r2SCAN + SOC run on W2GdRbO8 in C2/c finished: magnetic anisotropy constant K = 0.0057 MJ/m³, E_MCA = 0.0058 meV per magnetic atom
r2SCAN + SOC run on FeNbB2 in Pnma finished: magnetic anisotropy constant K = 0.68 MJ/m³, E_MCA = 0.17 meV per magnetic atom
r2SCAN + SOC run on IrPd2Pt6 in C2/m finished: magnetic anisotropy constant K = 1.36 MJ/m³, E_MCA = 1.1 meV per magnetic atom, spin-only saturation magnetization μ₀M_s = 0.11 T
r2SCAN + SOC run on KCuVBr5 in C2/c finished: magnetic anisotropy constant K = 0.065 MJ/m³, E_MCA = 0.090 meV per magnetic atom
r2SCAN + SOC run on Ir2FeHf3 in Cmmm finished: magnetic anisotropy constant K = 1.08 MJ/m³, E_MCA = 0.69 meV per magnetic atom
r2SCAN + SOC run on IrMnSrSi2 in I-4m2 finished: magnetic anisotropy constant K = 2.65 MJ/m³, E_MCA = 1.5 meV per magnetic atom, μ₀H_K = 19 T, κ (magnetic hardness) = 5.15, upper bound on (BH)_max = 25 kJ/m³
r2SCAN + SOC run on MnCo3 in I4/mmm finished: magnetic anisotropy constant K = -1.45 MJ/m³, E_MCA = -0.11 meV per magnetic atom
r2SCAN + SOC run on IrNi8Fe2 in C2/m finished: magnetic anisotropy constant K = 0.75 MJ/m³, E_MCA = 0.057 meV per magnetic atom, μ₀H_K = 1.6 T, κ (magnetic hardness) = 0.83, upper bound on (BH)_max = 274 kJ/m³
r2SCAN + SOC run on Zn5Co3 in Fmmm finished: magnetic anisotropy constant K = 0.92 MJ/m³, E_MCA = 0.19 meV per magnetic atom
r2SCAN + SOC run on antiperovskite SnMn3N finished: magnetic anisotropy constant K = -1.00 MJ/m³
r2SCAN + SOC run on VCrKCl6 in P-31c finished: magnetic anisotropy constant K = -0.016 MJ/m³, E_MCA = -0.012 meV per magnetic atom
r2SCAN + SOC run on Rh5NiMg4 in P4/mmm finished: magnetic anisotropy constant K = 0.44 MJ/m³, E_MCA = 0.13 meV per magnetic atom
r2SCAN + SOC run on CrSc3Mg2S8 in R-3m finished: magnetic anisotropy constant K = -0.0041 MJ/m³, E_MCA = -0.0075 meV per magnetic atom
r2SCAN + SOC run on Ba2Ni3 in P-3m1 finished: magnetic anisotropy constant K = 0.023 MJ/m³, E_MCA = 0.0064 meV per magnetic atom
r2SCAN + SOC run on Pt5Ni4 in C2/m finished: magnetic anisotropy constant K = 1.48 MJ/m³, E_MCA = 0.28 meV per magnetic atom, μ₀H_K = 6.9 T, κ (magnetic hardness) = 2.51, upper bound on (BH)_max = 59 kJ/m³
r2SCAN + SOC run on Al6CuMn5 in Cmmm finished: magnetic anisotropy constant K = 0.085 MJ/m³, E_MCA = 0.017 meV per magnetic atom
r2SCAN + SOC run on RuFeMg2Ge2 in Ibam finished: magnetic anisotropy constant K = 0.022 MJ/m³, E_MCA = 0.014 meV per magnetic atom
r2SCAN + SOC run on PdCoZr2 in C2/m finished: magnetic anisotropy constant K = 0.019 MJ/m³, E_MCA = 0.0083 meV per magnetic atom
r2SCAN + SOC run on TaNb14Fe in P4/mmm finished: magnetic anisotropy constant K = -0.013 MJ/m³, E_MCA = -0.022 meV per magnetic atom
r2SCAN + SOC run on CrPdSe4 in C2/m finished: magnetic anisotropy constant K = 0.87 MJ/m³, E_MCA = 0.66 meV per magnetic atom
r2SCAN + SOC run on V2Se3 in P1 finished: magnetic anisotropy constant K = 0.089 MJ/m³, E_MCA = 0.029 meV per magnetic atom
r2SCAN + SOC run on Pd2CoSc8 in C2/m finished: magnetic anisotropy constant K = 0.032 MJ/m³, E_MCA = 0.045 meV per magnetic atom
r2SCAN + SOC run on Fe6HfGe6 in P6/mmm finished: magnetic anisotropy constant K = -1.64 MJ/m³, E_MCA = -0.31 meV per magnetic atom
r2SCAN + SOC run on MnMo8 in I4/mmm finished: magnetic anisotropy constant K = -0.28 MJ/m³, E_MCA = -0.24 meV per magnetic atom
r2SCAN + SOC run on CrGa3Mg2S8 in R-3m finished: magnetic anisotropy constant K = -0.0026 MJ/m³, E_MCA = -0.0044 meV per magnetic atom
r2SCAN + SOC run on Co6Zr5Hf in Immm finished: magnetic anisotropy constant K = 0.063 MJ/m³, E_MCA = 0.013 meV per magnetic atom
r2SCAN + SOC run on Mn3Mo4 in P6/mmm finished: magnetic anisotropy constant K = 0.20 MJ/m³, E_MCA = 0.042 meV per magnetic atom
r2SCAN + SOC run on Rh14NiMn in P4/mmm finished: magnetic anisotropy constant K = -0.13 MJ/m³, E_MCA = -0.087 meV per magnetic atom
r2SCAN + SOC run on AlCrHf in Imma finished: magnetic anisotropy constant K = 1.11 MJ/m³, E_MCA = 0.35 meV per magnetic atom
r2SCAN + SOC run on Mn3GeC in I4/mcm finished: magnetic anisotropy constant K = -0.11 MJ/m³, E_MCA = -0.013 meV per magnetic atom
r2SCAN + SOC run on GaMnV in P63/mmc finished: magnetic anisotropy constant K = -0.075 MJ/m³, E_MCA = -0.0099 meV per magnetic atom, spin-only saturation magnetization μ₀M_s = 0.41 T
r2SCAN + SOC run on BaCoPdSb2 in P4/nmm finished: magnetic anisotropy constant K = 0.31 MJ/m³, E_MCA = 0.23 meV per magnetic atom